Simulation summary

Ti5Cr2C7 (space group P-1) by r2SCAN meta-GGA => bulk elastic modulus 257 GPa
PdTiO4 (space group Pmn21), (021) facet by r2SCAN meta-GGA (remark: may be polar) => surface energy 1.15 J m⁻²
Ca4ScAsS4 (space group I4/m) by a learned potential, on a structure that the potential relaxed and DFT didn't => V_MLIP (MLIP-relaxed geometry, not DFT-relaxed) 22.26 Å^3/atom, formation energy from a machine-learning potential on its own relaxed structure without DFT relaxation -2.194 eV atom⁻¹, machine-learned force field energy above the hull of competing phases (MLFF-optimised geometry, not optimised by DFT) 89 meV atom⁻¹
Cu2Cd3O5 (space group C2/c), double counting: following, kelvin: 600 by r²SCAN+DMFT at 600 K => share of the density of states projected onto magnetic ions at the poorer gap edge in dynamical mean-field theory (0 if there is no gap or a wide band sets it) 0.00 %
Rh2WO7 (space group Pmm2) by r²SCAN+rVV10 => ρ_calc 6.87 g/cm³, formation energy ΔE_cp relative to the most competing phases 248 meV atom⁻¹, E_coh 5.28 eV atom⁻¹, DOS at the Fermi level 0.28 per eV per atom
wurtzite beryllium telluride (space group P63mc), no spin by r²SCAN+rVV10 => theoretical VBM–CBM gap 2.51 eV; vs observed: BeTe (zinc blende, F-43m): band gap = 2.8 eV (300 K, indirect, optical reflection)
Cu3NiO6 (space group C2/m) by r²SCAN+U => largest atom-resolved magnetic moment 0.94 μB, spontaneous magnetization 0.00 T
NiVF4 (space group I4/mmm) by r²SCAN+U => theoretical VBM–CBM gap 0.79 eV
LiCuMgCrO4 (space group P2/m) by r²SCAN+U => shear modulus 89 GPa, Young's modulus 224 GPa
VAu5BeSb3 (space group Pmma) by r²SCAN+rVV10 => largest atom-resolved magnetic moment 1.86 μB, spontaneous magnetization 0.00 T, magnitude of the spin polarization at the Fermi level 0.00 %, energy change from FM to the most stable non-FM ordering -85 meV per magnetic atom
VOF (space group P1) by derived from the RPA on the spins' coupling (on r²SCAN+U's orbitals) => RPA stabilisation of the most favourable antiparallel state with respect to the ferromagnet 49 meV per magnetic atom
CrV2O5 (space group Cc) by HSE06 hybrid DFT => mean atomic volume 10.1 Å^3/atom
TiMo6Mn (space group R-3m), double counting: fixed, kelvin: 600 by PBEsol+DMFT at 600 K with a fixed double counting => share of the density of states projected onto magnetic ions at the poorer gap edge in dynamical mean-field theory (0 if there is no gap or a wide band sets it) 0.00 %
YBiCoS5 (space group P21) by r²SCAN+rVV10 (remark: the magnetic order is undecided) => total magnetic moment per atom 0.12 μB per atom
NaOsSiO5 (space group C2/c) by HSE06 hybrid DFT => largest atom-resolved magnetic moment 1.25 μB, spontaneous magnetization 0.00 T
K2Nb3Br9 (space group C2/m) by HSEsol => formation energy per atom -1.34 eV atom⁻¹
SrAg2SnO4 (space group Pc) by r2SCAN meta-GGA => ρ_calc 6.71 g/cm³, formation energy ΔE_cp relative to the most competing phases 61 meV atom⁻¹, E_coh 4.31 eV atom⁻¹, DOS at the Fermi level 0.08 per eV per atom
Cr3IrS6 (space group R-3) by r2SCAN meta-GGA => formation energy per atom -0.87 eV atom⁻¹
Rb2SrMn4P4 (space group Amm2) by r²SCAN+rVV10 => formation energy per atom -0.79 eV atom⁻¹
Co2MnWO6 (space group R3) by r²SCAN+U => theoretical E_g^dir 2.30 eV
MgMn6O12 (space group Cc) by r²SCAN+U => mean atomic volume 10.4 Å^3/atom
AgTiNbO5 (space group Cm) by r2SCAN meta-GGA => mean atomic volume 12.7 Å^3/atom
La2MgPtSe5 (space group Cc) by r²SCAN+rVV10 => ρ_calc 6.49 g/cm³, formation energy ΔE_cp relative to the most competing phases 52 meV atom⁻¹, E_coh 4.99 eV atom⁻¹
Ni2Au2Se5 (space group P21/m) by r²SCAN+rVV10 (remark: the magnetic order is undecided) => largest atom-resolved magnetic moment 0.70 μB, spontaneous magnetization 0.02 T, magnitude of the spin polarization at the Fermi level 33 %